DFT results

tetragonal Ag$_{6}$Cr$_{2}$O$_{8}$BrCl (space group P4mm)
functional: PET-MAD-S 1.6 (machine-learned potential)
Debye temperature derived from elastic moduli: 173.6 K

rhombohedral Mg$_{2}$CuAg$_{3}$ (space group R-3m)
functional: PET-OMat-S (machine-learned potential)
Debye temperature derived from elastic moduli: 236.4 K